formula; space group; functional; result
monoclinic rubidium copper chloride RbCuCl4; C2/c; r2SCAN with spin–orbit coupling; "valence spin splitting 0.00 meV; valence spin splitting coefficient α 0.00 eV Å; conduction spin splitting 0.00 meV; conduction spin splitting coefficient α 0.00 eV Å"
tetragonal yttrium magnesium rhodium germanide Y2MgRh3Ge4; P-4m2; DFT (r2SCAN); "mean Bader charge (Y) 1.76 e; mean Bader charge (Mg) 1.57 e; mean Bader charge (Rh) -1.12 e; mean Bader charge (Ge) -0.43 e"